Calculated properties

At the DFT-PBE level, the (110) face of CoNiAl2 (space group P4/mmm, tetragonal) (film 8.2 angstroms in thickness) shows a mean distance to the nearest neighbour of 2.443 Å, a distance between the film's outermost nuclei of 6.311 Å and a shortest distance between two atoms of 2.396 Å.